compound, system, theory, remark, result
amorphous InGaZnO4 (cooled at 3 K/ps), "In atom (neighbours O at 2.05, 2.14, 2.15, 2.15 and 2.31 Å; nearest metal Zn at 2.97 Å; 2.11 Å from the defect) with the most spin in its sphere at an O vacancy holding one H (charge 0; as H on metal; the missing O was bonded to 3 In; nearest metals In at 2.1 Å, In at 2.1 Å, In at 2.2 Å, Zn at 2.9 Å and Ga at 3.5 Å)", HSE06 on r2SCAN geometries, a learned potential made the glass; it may ionize in a larger cell; this form is never the stable one in HSE06, net s spin on the atom (in its PAW sphere) 0.044 electrons; net p spin on the atom (in its PAW sphere) 0.036 electrons; net d spin on the atom (in its PAW sphere) 0.012 electrons
w-aluminum nitride, "substitutional C on the N site (CN), total magnetic moment 1 μB for q = 0 and 0 μB for q = -1", DD-r2SCAN + one-dimensional multiphonon theory with HSE06 coupling, "this level is far from its measurements; from an extrapolated curve; other routes probably dominate; near or past the s-wave limit, so it only shows fast capture; such values missed their lab check badly, and real capture can be far faster", direct multiphonon capture cross-section at 300 K (hole capture at charge -1) 7.6e-18 cm²
gaseous SiH3Me, -, PBE0-D3(BJ), -, dipole moment 0.82 D; HOMO energy -9.23 eV; calculated HOMO-LUMO gap 9.03 eV; zero-point energy 159.6 kJ/mol; standard entropy at 298 K 255 J/(mol K); harmonic wavenumber of the strongest infrared band 2213 cm-1
gaseous tetramethoxygermane (Ge(OMe)4), "O atom (bonded to C and Ge; one of 4 alike), isolated molecule", r2SCAN on r2SCAN+rVV10 geometries, -, "Bader charge of O (ground state) -1.18 e; Bader charge of O (with the core hole, counting its charge) -0.68 e"